Compound  System  Functional  Remark  Result
fcc Ir(111) / Mo-terminated A15 Mo3Si(001) junction  from bottom to top, interface supercell of 15:4 surface cells, strain no more than 1.1%, close-packed rows 14° off those of the crystal before  r2SCAN  an idealized interface  interface interlayer spacing, Ir below, Mo3Si above 0.14 angstrom; minimum Ir-Si interatomic distance, lower Ir to upper Mo3Si 2.32 angstrom; minimum Ir-Mo interatomic distance, lower Ir to upper Mo3Si 2.51 angstrom
fcc Ir(111) / one sheet of graphene / fcc Ir(111) junction  listed from the bottom up, matched at 13:16:13 surface cells, strained by up to 0.2%, each crystal's close-packed rows turned from the last one's by 14° then 14°, the two leads aligned, taking the sheet's zigzag rows  r²SCAN+rVV10  an idealized interface; a layer is distorted or partly rebuilt; a lower structure may exist  interlayer spacing (between the graphene and the upper Ir) 2.49 Å; shortest C-Ir distance (between the graphene and the upper Ir) 2.12 Å
structure with 4 atomic layers of bcc tantalum (110) sandwiched between fcc aluminum (111) leads  layers given from bottom to top, coincidence supercell of 6:5:6 surface cells, strain ≤ 3.1%, close-packed directions rotated by 19° then 19° from one crystal to the next, leads in twin orientation  r2SCAN  an idealized interface  d_interlayer (bottom Al/Ta) 2.15 angstrom; d_min(Al–Ta) between the lower Al and the Ta 2.72 angstrom
fcc Cu(111)/hcp Ru(0001)/fcc Cu(111) junction with 7 atomic layers of Ru  bottom-to-top order, 13:12:13 commensurate interface supercell (surface cells per layer), max. strain 1.8%, layer-to-layer twist of close-packed rows 16°, then 16°, top and bottom electrodes aligned  r2SCAN  an idealized interface  vertical distance between the facing atomic planes of Ru and the Cu above it 2.29 angstrom; shortest ruthenium–copper distance between the ruthenium and the copper on top of it 2.46 angstrom
the fcc Rh(111) / 4 atomic planes of CsCl-type NiAl(110) / fcc Rh(111) junction  listed from the bottom up, matched at 13:7:13 surface cells, strained by up to 1%, close-packed rows parallel, the two leads twinned  r2SCAN  an idealized interface  interplanar separation across the lower Rh/NiAl interface 2.13 angstrom; minimum Rh-Al distance at the interface between the lower Rh and the NiAl 2.45 angstrom; minimum Rh-Ni distance at the interface between the lower Rh and the NiAl 2.54 angstrom
bcc Mo(110) / 3 atomic planes of Ta-terminated rock-salt TaN(111) / fcc Cu(111) junction  bottom-to-top order, 10:9:12 commensurate interface supercell (surface cells per layer), max. strain 3.8%, layer-to-layer twist of close-packed rows 0°, then 29°  r2SCAN  an idealized interface  interplanar separation across the lower Mo/TaN interface 2.34 angstrom; minimum Mo-N distance at the interface between the lower Mo and the TaN 3.75 angstrom; minimum Mo-Ta distance at the interface between the lower Mo and the TaN 2.73 angstrom
hcp ruthenium(0001) / CsCl-structured ScAl(110)  from bottom to top, interface supercell of 10:4 surface cells, strain no more than 0.9%, close-packed rows 6° off those of the crystal before  r2SCAN  an idealized interface  interface interlayer spacing, Ru below, ScAl above 2.18 angstrom; minimum Ru-Al interatomic distance, lower Ru to upper ScAl 2.51 angstrom; minimum Ru-Sc interatomic distance, lower Ru to upper ScAl 2.62 angstrom
bcc Mo(110) / 4 atomic planes of bcc Ta(110) / bcc W(110) junction  layers bottom-up, max. strain 2.7%, close-packed directions parallel  r2SCAN  an idealized interface  d_interlayer (bottom Mo/Ta) 2.26 angstrom; d_min(Mo–Ta) between the lower Mo and the Ta 2.77 angstrom
fcc Cu/fcc Al (111) interface  from bottom to top, interface supercell of 9:7 surface cells, strain no more than 0.7%, close-packed rows 19° off those of the crystal before  r2SCAN  an idealized interface  d_interlayer (bottom Cu/top Al) 2.16 angstrom; closest Cu–Al contact between the copper below and the aluminum above 2.38 angstrom
fcc Ir(111)/hcp Ti(0001)/fcc Ir(111) junction with 7 atomic layers of Ti  layers given from bottom to top, coincidence supercell of 16:13:16 surface cells, strain ≤ 1.8%, close-packed directions rotated by 14° then 14° from one crystal to the next, leads in twin orientation  r2SCAN  an idealized interface  d_interlayer (bottom Ir/Ti) 2.17 angstrom; d_min(Ir–Ti) between the lower Ir and the Ti 2.38 angstrom
bcc Mo(110) / 4 atomic planes of fcc Rh(111) / bcc Mo(110) junction  bottom-to-top order, 5:6:5 commensurate interface supercell (surface cells per layer), max. strain 2.8%, layer-to-layer twist of close-packed rows 19°, then 19°  r2SCAN  an idealized interface  vertical distance between the facing atomic planes of Rh and the Mo above it 2.26 angstrom; shortest rhodium–molybdenum distance between the rhodium and the molybdenum on top of it 2.44 angstrom
hcp Ru(0001)/fcc Ir(111) interface  listed from the bottom up, strained by up to 0.3%, each crystal's close-packed rows turned from the last one's by 22°  r2SCAN  an idealized interface  d_interlayer (bottom Ru/top Ir) 2.15 angstrom; closest Ru–Ir contact between the ruthenium below and the iridium above 2.62 angstrom
RuAl(110) (CsCl-type) / TaN(111) (rock-salt, 11 atomic layers, Ta-terminated) / RuAl(110) (CsCl-type) stack  bottom-to-top order, 8:12:8 commensurate interface supercell (surface cells per layer), max. strain 3%, layer-to-layer twist of close-packed rows 7°, then 7°  r2SCAN  an idealized interface; a layer is distorted or partly rebuilt  vertical distance between the facing atomic planes of TaN and the RuAl below it 2.28 angstrom; d_min(Al-N) between the bottom RuAl and the TaN 3.58 angstrom; d_min(Al-Ta) between the bottom RuAl and the TaN 2.73 angstrom; d_min(Ru-N) between the bottom RuAl and the TaN 3.38 angstrom; d_min(Ru-Ta) between the bottom RuAl and the TaN 2.46 angstrom
Rh2Si-terminated MnP-type RhSi(101) / 7 atomic planes of Ta-terminated rock-salt TaN(111) / Rh2Si-terminated MnP-type RhSi(101) junction  bottom-to-top order, 4:12:4 commensurate interface supercell (surface cells per layer), max. strain 3.1%, layer-to-layer twist of close-packed rows 11°, then 11°, top and bottom electrodes aligned  r2SCAN  an idealized interface; a layer is distorted or partly rebuilt  interlayer spacing at the TaN/top RhSi interface 1.96 angstrom; d_min(N-Si) between the TaN and the top RhSi 3.54 angstrom; d_min(N-Rh) between the TaN and the top RhSi 3.32 angstrom; d_min(Ta-Si) between the TaN and the top RhSi 2.65 angstrom; d_min(Ta-Rh) between the TaN and the top RhSi 2.59 angstrom
bcc Mo(110) / 1 atomic plane of hcp Ti(0001) / bcc Mo(110) junction  layers bottom-up, 15:14:15 surface cells, max. strain 0.9%, close-packed directions parallel  r2SCAN  an idealized interface; a layer is distorted or partly rebuilt  d_interlayer (bottom Mo/Ti) 2.24 angstrom; d_min(Mo–Ti) between the lower Mo and the Ti 2.66 angstrom
the fcc Cu(111) / fcc Ir(111) junction  listed from the bottom up, coherent, strained by up to 3.8%, close-packed rows parallel  r2SCAN  an idealized interface  d_interlayer (bottom Cu/top Ir) 2.17 angstrom; closest Cu–Ir contact between the copper below and the iridium above 2.64 angstrom
L12 Al3Sc(111) / 3 atomic planes of N-terminated rock-salt TiN(111) / L12 Al3Sc(111) junction  bottom layer first, surface-cell ratio 1:4:1, strain ≤ 2.3%, close-packed directions parallel, both leads aligned  r2SCAN  an idealized interface  vertical distance between the facing atomic planes of TiN and the Al3Sc below it 1.15 angstrom; d_min(Al-N) between the bottom Al3Sc and the TiN 1.99 angstrom; d_min(Al-Ti) between the bottom Al3Sc and the TiN 2.92 angstrom; d_min(Sc-N) between the bottom Al3Sc and the TiN 2.18 angstrom; d_min(Sc-Ti) between the bottom Al3Sc and the TiN 3.04 angstrom
the bcc Mo(110) / Sc-terminated CrB-type ScSi(010) junction  listed from the bottom up, matched at 12:6 surface cells, strained by up to 1.7%, close-packed rows parallel  r2SCAN  an idealized interface  interface interlayer spacing, Mo below, ScSi above 2.31 angstrom; minimum Mo-Si interatomic distance, lower Mo to upper ScSi 2.69 angstrom; minimum Mo-Sc interatomic distance, lower Mo to upper ScSi 2.62 angstrom
fcc Ir(111) / 1 atomic plane of bcc Mo(110) / fcc Ir(111) junction  layers given from bottom to top, coincidence supercell of 15:14:15 surface cells, strain ≤ 1.4%, close-packed directions rotated by 11° then 11° from one crystal to the next, leads in twin orientation  r2SCAN  an idealized interface; a layer is distorted or partly rebuilt  vertical distance between the facing atomic planes of Mo and the Ir above it 2.18 angstrom; shortest molybdenum–iridium distance between the molybdenum and the iridium on top of it 2.67 angstrom
hcp Ru(0001) / 4 atomic planes of hcp Ti(0001) / fcc Rh(111) junction  bottom-to-top order, 16:13:16 commensurate interface supercell (surface cells per layer), max. strain 1.2%, layer-to-layer twist of close-packed rows 14°, then 14°  r2SCAN  an idealized interface  vertical distance between the facing atomic planes of Ti and the Rh above it 2.09 angstrom; shortest titanium–rhodium distance between the titanium and the rhodium on top of it 2.28 angstrom
the hcp Ru(0001) / I4/mmm Pt2Si(112) junction  listed from the bottom up, matched at 15:4 surface cells, strained by up to 1.9%, close-packed rows parallel  r2SCAN  an idealized interface  interface interlayer spacing, Ru below, Pt2Si above 2.26 angstrom; minimum Ru-Si interatomic distance, lower Ru to upper Pt2Si 2.49 angstrom; minimum Ru-Pt interatomic distance, lower Ru to upper Pt2Si 2.66 angstrom
fcc Cu(111) / Hf-terminated CuAl2-type Hf2Si(110) junction  from bottom to top, interface supercell of 13:3 surface cells, strain no more than 0.9%, close-packed rows 11° off those of the crystal before  r2SCAN  an idealized interface  interface interlayer spacing, Cu below, Hf2Si above 0.61 angstrom; minimum Cu-Si interatomic distance, lower Cu to upper Hf2Si 2.33 angstrom; minimum Cu-Hf interatomic distance, lower Cu to upper Hf2Si 2.67 angstrom
the MnP-type NiSi(010) / 7 atomic planes of Ta-terminated rock-salt TaN(111) / MnP-type NiSi(010) junction  listed from the bottom up, matched at 3:10:3 surface cells, strained by up to 2.3%, each crystal's close-packed rows turned from the last one's by 7° then 7°  r2SCAN  an idealized interface; a lower structure may exist  interlayer spacing at the TaN/top NiSi interface 2.10 angstrom; d_min(N-Si) between the TaN and the top NiSi 3.38 angstrom; d_min(N-Ni) between the TaN and the top NiSi 3.28 angstrom; d_min(Ta-Si) between the TaN and the top NiSi 2.51 angstrom; d_min(Ta-Ni) between the TaN and the top NiSi 2.56 angstrom
the fcc Cu(111) / 7 atomic planes of bcc W(110) / fcc Cu(111) junction  listed from the bottom up, matched at 9:7:9 surface cells, strained by up to 1.7%, each crystal's close-packed rows turned from the last one's by 7° then 7°, the two leads twinned  r2SCAN  an idealized interface  d_interlayer (bottom Cu/W) 2.24 angstrom; d_min(Cu–W) between the lower Cu and the W 2.61 angstrom
CsCl-type RuAl(110) / CsCl-type RhAl(110) junction  layers bottom-up, max. strain 0.1%, close-packed directions parallel  r2SCAN  an idealized interface  interlayer spacing (between the lower RuAl and the upper RhAl) 2.11 Å; shortest Al-Al distance (between the lower RuAl and the upper RhAl) 2.97 Å; distance of closest approach between Al atoms of RuAl and Rh atoms of the RhAl on top of it 2.65 angstrom; distance of closest approach between Ru atoms of RuAl and Al atoms of the RhAl on top of it 2.52 angstrom; distance of closest approach between Ru atoms of RuAl and Rh atoms of the RhAl on top of it 2.99 angstrom
fcc Cu(111) / 3 atomic planes of hcp Ti(0001) / 7 atomic planes of N-terminated rock-salt TiN(111) / fcc Cu(111) junction  listed from the bottom up, matched at 13:9:9:13 surface cells, strained by up to 2.1%, each crystal's close-packed rows turned from the last one's by 14° then 0° then 14°, the two leads aligned  r2SCAN  an idealized interface  interlayer spacing (between the Ti and the TiN) 1.16 Å; shortest Ti-N distance (between the Ti and the TiN) 2.06 Å; shortest Ti-Ti distance (between the Ti and the TiN) 2.92 Å
fcc Ir(111) / 7 atomic planes of N-terminated WC-type TaN(0001) / fcc Ir(111) junction  layers given from bottom to top, coincidence supercell of 16:13:16 surface cells, strain ≤ 1.8%, close-packed directions rotated by 14° then 14° from one crystal to the next, leads in twin orientation  r2SCAN  an idealized interface  interplanar separation across the lower Ir/TaN interface 1.84 angstrom; minimum Ir-N distance at the interface between the lower Ir and the TaN 1.97 angstrom; minimum Ir-Ta distance at the interface between the lower Ir and the TaN 3.03 angstrom
fcc Ir(111) / Mo-terminated A15 Mo3Al(001) junction  from bottom to top, interface supercell of 15:4 surface cells, strain no more than 1.5%, close-packed rows 14° off those of the crystal before  r2SCAN  an idealized interface  interface interlayer spacing, Ir below, Mo3Al above 0.17 angstrom; minimum Ir-Al interatomic distance, lower Ir to upper Mo3Al 2.39 angstrom; minimum Ir-Mo interatomic distance, lower Ir to upper Mo3Al 2.50 angstrom
Mo(110)/HfN(001)/Mo(110) stack (bcc Mo, 4 atomic planes of rocksalt HfN)  bottom-to-top order, 7:5:7 commensurate interface supercell (surface cells per layer), max. strain 1.7%, layer-to-layer twist of close-packed rows 9°, then 9°  r2SCAN  an idealized interface  interlayer gap between the HfN and the upper Mo 2.61 angstrom; shortest N-Mo distance across the top HfN/Mo interface 2.35 angstrom; shortest Hf-Mo distance across the top HfN/Mo interface 2.64 angstrom
bcc Mo(110) / Y-terminated CrB-type YSi(010) junction  from bottom to top, interface supercell of 14:6 surface cells, strain no more than 1.2%, close-packed rows 6° off those of the crystal before  r2SCAN  an idealized interface  interface interlayer spacing, Mo below, YSi above 2.58 angstrom; minimum Mo-Si interatomic distance, lower Mo to upper YSi 2.52 angstrom; minimum Mo-Y interatomic distance, lower Mo to upper YSi 2.74 angstrom
the MnP-type NiSi(010) / 7 atomic planes of N-terminated rock-salt TiN(111) / bcc Mo(110) junction  listed from the bottom up, matched at 5:19:20 surface cells, strained by up to 3%, close-packed rows parallel  r2SCAN  an idealized interface; a lower structure may exist  interlayer gap between the TiN and the upper Mo 1.28 angstrom; shortest N-Mo distance across the top TiN/Mo interface 2.07 angstrom; shortest Ti-Mo distance across the top TiN/Mo interface 2.94 angstrom
Al-terminated θ-CuAl2(110) / MnP-type NiSi(010) junction  from bottom to top, interface supercell of 4:3 surface cells, strain no more than 2.5%, close-packed rows 13° off those of the crystal before  r2SCAN  an idealized interface  interlayer spacing (between the lower CuAl2 and the upper NiSi) 1.38 Å; distance of closest approach between Al atoms of CuAl2 and Si atoms of the NiSi on top of it 2.63 angstrom; distance of closest approach between Al atoms of CuAl2 and Ni atoms of the NiSi on top of it 2.33 angstrom; distance of closest approach between Cu atoms of CuAl2 and Si atoms of the NiSi on top of it 2.25 angstrom; distance of closest approach between Cu atoms of CuAl2 and Ni atoms of the NiSi on top of it 2.54 angstrom